## MoO2I2* dissociation to MoO2I* + I* on Al/Mo(321) with 5.4 Al atoms/nm², 1.11 nm² cell
optB88-vdW//rev-vdW-DF2 results
remark: the same calculation in rev-vdW-DF2 missed its lab check on clean surfaces' barriers
transition-state energy relative to the gas-phase reactant: -5.62 eV
transition-state energy relative to that on the clean surface, both referenced to the gas phase: 1.08 eV

## surface reaction HCHO_ads → CH2_ads + O_ads on Ru(0001) with 2.9 × 10¹⁴ cm⁻² of preadsorbed CH2CHCH2, 1.02 nm² cell
optB88-vdW//rev-vdW-DF2 results
remark: the same calculation in rev-vdW-DF2 missed its lab check on clean surfaces' barriers; any barrier to entering the layer is left out
transition-state energy relative to the gas-phase reactant: -0.67 eV

## the reaction Rh(acac)(cod)* → Rh(acac)* + cod* on Rh(111) precovered with 23.5 B per nm², 1.57 nm² cell, acac: acetylacetonate, cod: 1,5-cyclooctadiene
RPBE//rev-vdW-DF2 results
remark: the layer has a lower arrangement that the search missed; the barrier may be far too high, as the path may not begin at the reactant's lowest pose; the surface itself rearranges; the layer rearranges into a higher form than its reference, and a lower one may exist; the search may have missed a lower arrangement of the layer; the path may rise further; only an estimate, as no saddle converged
transition-state energy relative to the gas-phase reactant: 0.21 eV

## the reaction HCOOH* → HCO* + OH* on Ir(111) precovered with 1.9 hfac per nm², 1.61 nm² cell, hfac: hexafluoroacetylacetonate
optB88-vdW//rev-vdW-DF2 results
remark: the same calculation in rev-vdW-DF2 missed its lab check on clean surfaces' barriers; any barrier to entering the layer is left out
transition-state energy relative to the gas-phase reactant: -0.31 eV